ZrNbCGe (P-3m1, #164)
functional: HSE03
electronic density of states near the Fermi level (within about 0.4 eV): 0.334 states/eV per atom

Cu3Si (C2/m), neutral Si vacancy, 32-atom cell
functional: DFT-PBEsol
electronic density of states near the Fermi level (within about 0.4 eV): 0.296 states/eV per atom

Mn₂Pt₉Pd (P4/mmm, #123), neutral V(Pd), 48-atom cell
functional: BEEF-vdW
electronic density of states near the Fermi level (within about 0.4 eV): 0.996 states/eV per atom
degree of spin polarisation around E_F: 10.49 %
largest local magnetic moment (spin contribution): 3.885 Bohr magnetons

MgCd3Te4 (Pm-3m)
functional: DFT-PBEsol
electronic density of states near the Fermi level (within about 0.4 eV): 0.416 states/eV per atom
formation energy referenced to the Fm-3m phases of CdTe and MgTe: 7.552 meV atom⁻¹

Ba₂IrPt₃Ge₄ (P-4m2, #115), Cs(Ba), 1 in 8
functional: DFT-PBEsol
electronic density of states near the Fermi level (within about 0.4 eV): 0.570 states/eV per atom

TiCu₂Al₄ (R3m, #160), Mo(Ti), 1 in 4
functional: DFT-PBEsol
electronic density of states near the Fermi level (within about 0.4 eV): 0.491 states/eV per atom

Au₂Sb (P6₃/mmc, #194), Sn(Sb), 1 in 8
functional: PBEsol+D3(BJ)
electronic density of states near the Fermi level (within about 0.4 eV): 0.380 states/eV per atom

Ag6InAu (Pmm2)
functional: DFT-r2SCAN
electronic density of states near the Fermi level (within about 0.4 eV): 0.270 states/eV per atom
formation energy referenced to the Pmmn phases of Ag₃In and Ag₃Au: 0.279 meV atom⁻¹

B19 TiPd (Pmma, #51), Co(Pd), 25% Co
functional: M11-L
electronic density of states near the Fermi level (within about 0.4 eV): 1.186 states/eV per atom

Pt2Al3 (P-3m1), neutral Pt-on-Al antisite (11-fold site), 45-atom cell
functional: DFT-PBEsol
electronic density of states near the Fermi level (within about 0.4 eV): 0.241 states/eV per atom

Ca₄Au₅Si₃ (Cm, #8), Sn(Si) (site 3 of 3), 1 in 9
functional: r2SCAN+D3(BJ)
electronic density of states near the Fermi level (within about 0.4 eV): 0.301 states/eV per atom

La₁₀In₃Sb₃ (P-62m, #189), neutral Inᵢ, 32-atom cell
functional: r2SCAN+rVV10
electronic density of states near the Fermi level (within about 0.4 eV): 0.940 states/eV per atom

Mg₃Y₂Cu (R-3m, #166), Sc(Y), 1 in 8
functional: r2SCAN+SOC
electronic density of states near the Fermi level (within about 0.4 eV): 0.837 states/eV per atom

LaRuPd2Al4 (R-3m), neutral Al-on-Ru antisite, 32-atom cell
functional: DFT-PBEsol
electronic density of states near the Fermi level (within about 0.4 eV): 0.452 states/eV per atom

MoPt₂Si₃ (Pmc2₁, #26), Sn(Si) (next to 1 Mo, 5 Pt and 2 Si), 1 in 12
functional: DFT-r2SCAN
electronic density of states near the Fermi level (within about 0.4 eV): 0.203 states/eV per atom

Y₃Pt₄Ge₄ (C2/m, #12), neutral V(Pt), 33-atom cell
functional: DFT-PBEsol
electronic density of states near the Fermi level (within about 0.4 eV): 0.430 states/eV per atom